[B(C2H3O2)2(OH)(H2O)](aq), tetrahedral, singlet, ligand bound by 2 carboxyl O; ligand, in any protonation state: acetate | ωB97M-V/SMD//B3LYP-D4 with 12 explicit outer waters | total IAO charge on the outer water molecules: 0.07 e
freestanding (101)-oriented tetragonal Hf0.5Zr0.5O2 (P42/nmc) thin film with a thickness of 6 cation layers, 3.6 × 3.6 × 5.2 Å indexing cell, Hf,Zr alternating planes, bare, 2 Dy_Hf with 1 V_O per 45 Å² cell, dopants in the sub-surface cation layer | one-shot HSE06 on r2SCAN+rVV10 orbitals and geometries (remark: not checked against measurements) | Dy solution energy with bixbyite Dy2O3 as the Dy source and monoclinic HfO2 as the sink: -0.765 eV per Dy
the reaction NO* → N* + O* on Al/Cu-terminated θ-CuAl2(101) | harmonic transition-state theory on r2SCAN+rVV10//rev-vdW-DF2 (remark: the same calculation in rev-vdW-DF2 missed its lab check on barriers; the surface itself rearranges) | log10 of the reverse rate coefficient in s⁻¹ per surface site at 300 °C, for unit coverages of the reacting species: -17.4
4-layer GaS with AbbA BccB CaaC AccA stacking, stacking listed bottom to top, anions in uppercase | r2SCAN+rVV10 | interlayer gap d between layers 1 and 2 from the bottom, measured between facing atomic planes: 3.188 angstrom | interlayer gap d between layers 2 and 3 from the bottom, measured between facing atomic planes: 3.182 angstrom | interlayer gap d between layers 3 and 4 from the bottom, measured between facing atomic planes: 3.209 angstrom
N on O's site near the interface of SiO2 on the polar faces of GaN, 1.2 Å into the amorphous SiO2 from interface 2, the N face, (000-1), of GaN against SiO2, at a site bonded to 2 Si | TASK (remark: one site in one model; one charge is only metastable; includes a wider rearrangement of the stack; not converged with the cell's size; the same calculation in HSE06 missed its lab check) | E(+3/+2) − E_V, with E_V of GaN: -1.07 eV
amorphous Ga-Zn oxide (Ga:Zn = 1:5), O atom (bonded to 4 Zn; 2.79 Å from the defect) at interstitial H (charge -1; as H on metal; nearest metals Zn at 1.7 Å, Zn at 1.7 Å, Zn at 2.2 Å, Zn at 2.8 Å and Zn at 3.4 Å) | r2SCAN meta-GGA (remark: such values missed their lab check; a learned potential made the glass; usually not the lowest form at this charge) | ¹⁷O NMR quadrupolar coupling parameter C_Q: -1.86 MHz | η_Q: 0.84
an extra Sb atom in amorphous sp²-bonded BN, charge +2, Fermi level at mid-gap, mean over cells' lowest sites | r2SCAN meta-GGA (remark: not checked against measurements; the glass is a bond-switching model; the glass settled further in some cells) | solution energy with bulk antimony as the reference state: 2.77 eV | solution energy relative to a free Sb atom: 0.23 eV
amorphous mixed oxide of indium, gallium and zinc in the atomic proportions 3:1:1, In atom (bonded to 6 O; 2.63 Å from the defect) at interstitial H (charge +1; as a hydroxyl; nearest metals In at 2.5 Å, Ga at 2.6 Å, Zn at 2.6 Å, In at 2.6 Å and In at 2.7 Å) | r2SCAN meta-GGA (remark: such values missed their lab check, which had only other elements; a learned potential made the glass) | ¹¹⁵In quadrupolar coupling constant C_Q: -250 MHz | η_Q: 0.47
Ge–Si bond oxidation by peracetic acid (PAA) in water for the Ge(OSiH3)3-SiH3 cluster model of SiGe beneath its native oxide, pathway other than the lowest located, oxidation via two or more elementary steps, 3 additional waters treated explicitly, 1 molar etchant | ωB97M-V/C-PCM//B3LYP-D4 (remark: this method missed its lab check; ωB97M-V's barriers for Ge and SiGe are far above those from measured etch rates) | ΔG‡ at 25 °C (maximum rise in G from the reactants or any prior minimum): 76.0 kJ mol⁻¹
amorphous SiO2 with 4.1 F/nm², ligand transfer F* + HI → I* + HF, which hands I to a top Si atom (originally bonded to 3 O and 1 F), 1.45 nm² supercell | transition-state theory on ωB97M-V//r2SCAN+rVV10 with a CCSD(T) cluster correction (remark: r2SCAN+rVV10 missed its lab check on barriers; one patch of a glass that a learned potential made; the surface is metastable, as it has a lower form) | log10 r (r in s⁻¹ per free site) from the gas phase at 1 Torr, 150 °C: -21.7 | log10 r (r in s⁻¹ per free site) from the gas phase at 1 Torr, 250 °C: -17.1 | log10 r (r in s⁻¹ per free site) from the gas phase at 1 Torr, 350 °C: -14.0 | log10 of the rate constant (s⁻¹) from the adsorbed state at 150 °C: -15.4 | log10 of the rate constant (s⁻¹) from the adsorbed state at 250 °C: -10.2 | log10 of the rate constant (s⁻¹) from the adsorbed state at 350 °C: -6.7
1L WSe2 covered by amorphous HfO2, Se atom (bonded to 3 W at 2.49 to 2.50 Å; 3.5 Å from the defect's centre; 1.4 Å into the monolayer WSe2 from the other interface) at a Se vacancy (charge 0; 1.6 Å into the monolayer WSe2 from the interface) in a stack | HSE06 ΔSCF on HSE06+D3(BJ) geometries (remark: atoms' shifts narrowly missed their lab check; one small model of the interface) | Se 3d core-level binding-energy shift relative to the mean line inside the defect-free monolayer WSe2: -0.14 eV
amorphous mixed oxide of indium, gallium and zinc in the atomic proportions 1:1:2, Zn atom (bonded to 4 O; 3.30 Å from the defect) at an O vacancy (charge 0; the missing O was bonded to 1 Ga and 2 Zn; nearest metals Zn at 1.6 Å, Ga at 1.6 Å, Zn at 2.1 Å, Zn at 3.3 Å and Ga at 3.3 Å) | HSE06 on r2SCAN geometries (remark: such values missed their lab check; a learned potential made the glass; includes a lasting rearrangement of the glass) | ⁶⁷Zn quadrupole coupling constant (C_Q): 21.3 MHz